Computed values

- [Ge(C2H4O2)(OH)3]− in water, trigonal bipyramidal, singlet, ligand bound by 2 alcohol O; ligand, in any protonation state: ethylene glycol: B3LYP-D4/C-PCM with no outer waters O-H bond length of the most positive H 0.969 Å, zero-point energy 275.2 kJ/mol, coordination number of Ge 5
- [Rh(CH3N5)(OH)(H2O)4]2+ in water, octahedral, singlet, ligand bound by 1 ring N, protonated at ring N; ligand, in any protonation state: 5-aminotetrazolate: B3LYP-D4/C-PCM with no outer waters O-H bond length of the most positive H 0.975 Å, zero-point energy 481.0 kJ/mol, coordination number of Rh 6
- [Zn(C6H15NO3)(H2O)2]2+ in water, distorted octahedral, singlet, ligand bound by 3 alcohol OH and 1 amine N, protonated at coordinated alcohol O ×3; ligand, in any protonation state: triethanolamine: B3LYP-D4/C-PCM with no outer waters O-H bond length of the most positive H 0.972 Å, zero-point energy 720.4 kJ/mol, coordination number of Zn 6
- [Hf(C6H12NO3)(OH)(H2O)2]⁰(aq), capped octahedral, singlet, ligand bound by 3 alcohol O and 1 amine N; ligand, in any protonation state: triethanolamine: B3LYP-D4/C-PCM with no outer waters O-H bond length of the most positive H 0.971 Å, zero-point energy 652.0 kJ/mol, coordination number of Hf 7
- [VF3(OH)(H2O)2]− in water, distorted octahedral, triplet: B3LYP-D4/C-PCM with no outer waters O-H bond length of the most positive H 0.971 Å, zero-point energy 175.1 kJ/mol, coordination number of V 6
- [La(C6H5O7)(OH)(H2O)5]− in water, square antiprismatic, singlet, ligand bound by 2 carboxyl O, protonated at alcohol O; ligand, in any protonation state: citrate: B3LYP-D4/C-PCM with no outer waters O-H bond length of the most positive H 0.970 Å, zero-point energy 653.1 kJ/mol, coordination number of La 8
- aqueous [Ce(C6H4O2)2(OH)(H2O)]²⁻, roughly trigonal prismatic, doublet, ligand bound by 4 phenolic O; ligand, in any protonation state: catecholate: B3LYP-D4/C-PCM with no outer waters O-H bond length of the most positive H 0.969 Å, zero-point energy 535.6 kJ/mol, coordination number of Ce 6
- [VO(C5H7O2)(H2O)3]⁺ dissolved in water, distorted octahedral, doublet, ligand bound by 2 carbonyl O; ligand, in any protonation state: acetylacetonate: B3LYP-D4/C-PCM with no outer waters O-H bond length of the most positive H 0.972 Å, zero-point energy 498.5 kJ/mol, coordination number of V 6
- [Sn(C2HO4)(H2O)3]⁺ dissolved in water, roughly square pyramidal, singlet, ligand bound by 2 carboxyl O, protonated at carboxyl O; ligand, in any protonation state: oxalate: B3LYP-D4/C-PCM with no outer waters O-H bond length of the most positive H 0.983 Å, zero-point energy 286.1 kJ/mol, coordination number of Sn 5
- [Ru(C10H13N2O8)(H2O)]⁰(aq), octahedral, doublet, ligand bound by 2 amine N and 3 carboxyl O, protonated at carboxyl O; ligand, in any protonation state: ethylenediaminetetraacetate: B3LYP-D4/C-PCM with no outer waters O-H bond length of the most positive H 0.978 Å, zero-point energy 731.5 kJ/mol, coordination number of Ru 6
- aqueous [Ru(C3H2O4)2(OH)(H2O)]²⁻, octahedral, doublet, ligand bound by 4 carboxyl O; ligand, in any protonation state: malonate: B3LYP-D4/C-PCM with no outer waters O-H bond length of the most positive H 0.972 Å, zero-point energy 389.6 kJ/mol, coordination number of Ru 6
- aqueous [Bi(C2H3O2)2(H2O)5]⁺, distorted dodecahedral, singlet, ligand bound by 3 carboxyl O; ligand, in any protonation state: acetate: B3LYP-D4/C-PCM with no outer waters O-H bond length of the most positive H 0.972 Å, zero-point energy 580.9 kJ/mol, coordination number of Bi 8